Computed values

Ba₃BSbO₃ (P6₃/mmc)
functional: DFT (LDA)
calculated band-gap energy: 1.49 eV

PtN2 (Pa-3), +1.6% biaxial strain in the (001) plane
functional: DFT-HSE06
calculated band-gap energy: 2.06 eV

rubidium hydrosulfide (P2₁/m), using the CsHS cell parameters
functional: PBEsol+D3
calculated band-gap energy: 2.82 eV

Zr₂CO (R-3m), -0.5% axial strain in the [0001] direction
functional: DFT-HSE06
calculated band-gap energy: 0.00 eV